Calculated properties

The band of the Si-H stretch of SiH bonded to Ge and two Si (one mode per cell) at the reacting site after the step Si2H6(g) → Si2H5* + H* (at two bonded surface atoms (bare Ge and bare Ge)) on otherwise H-terminated Si(110) (1.3 nm² cell) was studied in PBEsol (remark: the product may have lower forms), where its mean bond distance of the stretching bonds equals 1.508 Å.
Within r2SCAN+rVV10, the band of the O-H stretch of hydrogen-bonded OH bonded to Si (the lower in wavenumber of 2 such; one mode per cell) at the reacting site after the step O-H* + SiPh(OMe)3 → O-SiPh(OMe)2* + MeOH on α-cristobalite SiO2(101) slab bearing 4.9 single silanols (≡Si-OH) per square nanometer of surface (1.6 nm² cell) (remark: the product may have lower forms) is found to have a mean bond distance of the stretching bonds of 0.982 Å, an axial component of the bond's Cartesian interatomic force constant of 39.6 eV/Å² and a H···O hydrogen-bond length of 1.71 Å.